DFT results

r2SCAN+rVV10 run on monoclinic Pa2 S6 Sn1 [C2/c] finished: elastic constant C11 = 33.6 GPa, elastic constant C12 = 19.3 GPa, elastic constant C13 = 17.4 GPa, elastic constant C22 = 49.6 GPa, elastic constant C23 = 25.1 GPa, elastic constant C33 = 49.5 GPa
r2SCAN+U run on monoclinic Cr1 Nb2 O6 [C2/c] finished: elastic constant C44 = 62.6 GPa, elastic constant C55 = 65.5 GPa, elastic constant C66 = 6.3 GPa, elastic constant C15 = 7.1 GPa, elastic constant C25 = -8.3 GPa, elastic constant C35 = 15.3 GPa
DFT (r2SCAN) run on orthorhombic H5 Rh1 Sr1 [Pbcm] finished: elastic constant C44 = 33.4 GPa, elastic constant C55 = 28.8 GPa, elastic constant C66 = 24.5 GPa
DFT (r2SCAN) run on TbPO4 [P21/c] finished: elastic constant C44 = 69.5 GPa, elastic constant C55 = 63.5 GPa, elastic constant C66 = 61.6 GPa, elastic constant C15 = 4.9 GPa, elastic constant C25 = -18.5 GPa, elastic constant C35 = -15.1 GPa
DFT (r2SCAN) run on triclinic Ag1 O8 Sr1 W2 [P1̄] finished: elastic constant C24 = -22.3 GPa, elastic constant C25 = -18.5 GPa, elastic constant C26 = -7.6 GPa, elastic constant C34 = -7.9 GPa, elastic constant C35 = 13.6 GPa, elastic constant C36 = -10.6 GPa
DFT (r2SCAN) run on hexagonal Al3 Ir1 Ni2 Zr3 [P6̄2m] finished: elastic constant C11 = 232 GPa, elastic constant C12 = 87.2 GPa, elastic constant C13 = 143 GPa, elastic constant C33 = 177 GPa, elastic constant C44 = 84.3 GPa
r2SCAN+U+rVV10 run on monoclinic Mn2 O6 Pd1 [C2/m] finished: elastic constant C46 = 60.0 GPa
DFT (r2SCAN) run on Li2Ag4P6O18·2H2O [P-1] finished: elastic constant C45 = -4.8 GPa, elastic constant C46 = -2.0 GPa, elastic constant C56 = -2.5 GPa
DFT (r2SCAN) run on orthorhombic N3 P1 Zn2 [Cmc2₁] finished: elastic constant C44 = 107 GPa, elastic constant C55 = 91.3 GPa, elastic constant C66 = 95.4 GPa
r2SCAN+rVV10 run on C4H16N2O8S2Zn [C2/m] finished: elastic constant C46 = -3.6 GPa
r2SCAN+rVV10 run on monoclinic As2 P1 [C2/m] finished: elastic constant C46 = 12.9 GPa
DFT (r2SCAN) run on orthorhombic Sb1 Sc1 Ti2 [Cmcm] finished: elastic constant C44 = 54.5 GPa, elastic constant C55 = 91.5 GPa, elastic constant C66 = 55.4 GPa
r2SCAN+rVV10 run on monoclinic Mn2 Se3 V1 [P2₁/m] finished: elastic constant C44 = 29.0 GPa, elastic constant C55 = 14.8 GPa, elastic constant C66 = 16.6 GPa, elastic constant C15 = 8.1 GPa, elastic constant C25 = 8.9 GPa, elastic constant C35 = 13.7 GPa
r2SCAN+rVV10 run on NaMgPSO3·9H2O [P21] finished: elastic constant C11 = 51.9 GPa, elastic constant C12 = 23.8 GPa, elastic constant C13 = 27.0 GPa, elastic constant C22 = 43.0 GPa, elastic constant C23 = 33.0 GPa, elastic constant C33 = 63.6 GPa
r2SCAN+U run on tetragonal CrOF₃ (chromium oxide trifluoride) [P4₁] (remark: elastically unstable) finished: elastic constant C16 = 4.0 GPa
DFT (r2SCAN) run on orthorhombic Pt2 Se2 Y7 [Imm2] finished: elastic constant C44 = 26.9 GPa, elastic constant C55 = 41.2 GPa, elastic constant C66 = 46.2 GPa
DFT (r2SCAN) run on monoclinic Cr1 La2 Sc1 Se6 [P2₁/c] finished: elastic constant C46 = 0.0 GPa
DFT (r2SCAN) run on tetragonal Ba1 Cu9 Sn4 [I4/mcm] finished: elastic constant C11 = 169 GPa, elastic constant C12 = 79.3 GPa, elastic constant C13 = 55.4 GPa, elastic constant C33 = 178 GPa, elastic constant C44 = 55.8 GPa, elastic constant C66 = 61.5 GPa
DFT (r2SCAN) run on orthorhombic N2 W1 Y1 [Pnma] finished: elastic constant C44 = 174 GPa, elastic constant C55 = 120 GPa, elastic constant C66 = 144 GPa
r2SCAN+U run on monoclinic MoP₃O₉ (molybdenum(III) metaphosphate) [Cc] finished: elastic constant C46 = 9.4 GPa
DFT (r2SCAN) run on orthorhombic Cr2 Ge1 Mo1 [Ama2] finished: elastic constant C11 = 328 GPa, elastic constant C12 = 54.9 GPa, elastic constant C13 = 57.3 GPa, elastic constant C22 = 290 GPa, elastic constant C23 = 84.8 GPa, elastic constant C33 = 262 GPa
DFT (r2SCAN) run on Ca4PdO6 [R-3c] finished: elastic constant C11 = 179 GPa, elastic constant C12 = 84.6 GPa, elastic constant C13 = 76.5 GPa, elastic constant C33 = 255 GPa, elastic constant C44 = 72.7 GPa, elastic constant C14 = 13.6 GPa
DFT (r2SCAN) run on monoclinic Au2 C1 La8 [C2/m] finished: elastic constant C46 = -4.5 GPa
r2SCAN+rVV10 run on triclinic Br10 Pr6 Ru1 [P1̄] finished: elastic constant C24 = 2.7 GPa, elastic constant C25 = -0.5 GPa, elastic constant C26 = -8.7 GPa, elastic constant C34 = -9.7 GPa, elastic constant C35 = -5.6 GPa, elastic constant C36 = 2.9 GPa
DFT (r2SCAN) run on monoclinic Au1 Pd1 Zn1 [Cm] finished: elastic constant C44 = 66.1 GPa, elastic constant C55 = 38.7 GPa, elastic constant C66 = 60.5 GPa, elastic constant C15 = 9.2 GPa, elastic constant C25 = 4.2 GPa, elastic constant C35 = -15.2 GPa
DFT (r2SCAN) run on orthorhombic La1 Mg4 Rh1 [Pmma] finished: elastic constant C44 = 30.1 GPa, elastic constant C55 = 33.6 GPa, elastic constant C66 = 43.5 GPa
r2SCAN+rVV10 run on monoclinic S6 Ta2 V1 [Cm] finished: elastic constant C11 = 189 GPa, elastic constant C12 = 55.6 GPa, elastic constant C13 = 7.5 GPa, elastic constant C22 = 188 GPa, elastic constant C23 = 7.5 GPa, elastic constant C33 = 45.0 GPa
DFT (r2SCAN) run on monoclinic Ag1 Au2 Mg1 Zn1 [P2₁/m] finished: elastic constant C46 = 4.5 GPa
DFT (r2SCAN) run on monoclinic Be₃(AsO₄)₂·2H₂O [C2/c] finished: elastic constant C11 = 99.1 GPa, elastic constant C12 = 13.4 GPa, elastic constant C13 = 41.5 GPa, elastic constant C22 = 109 GPa, elastic constant C23 = 16.0 GPa, elastic constant C33 = 122 GPa
r2SCAN+U run on monoclinic Mg2 O8 V3 [C2/m] finished: elastic constant C46 = -22.4 GPa
DFT (r2SCAN) run on triclinic Ba2 N3 P1 [P1̄] finished: elastic constant C45 = -0.5 GPa, elastic constant C46 = 0.7 GPa, elastic constant C56 = -7.6 GPa
DFT (r2SCAN) run on monoclinic Ba2 Cu3 F14 Sr1 [C2/c] finished: elastic constant C44 = 27.6 GPa, elastic constant C55 = 24.1 GPa, elastic constant C66 = 31.9 GPa, elastic constant C15 = 2.7 GPa, elastic constant C25 = -2.0 GPa, elastic constant C35 = 2.2 GPa